{"compound": "Zn(IO3)2", "space_group": "P21", "method": "PBE0", "ΔE_f [eV/atom]": -0.5}
{"compound": "Sc₂MoSi₂", "space_group": "P4/mbm, no. 127", "method": "r2SCAN meta-GGA", "cell volume per atom [Å³/atom]": 17}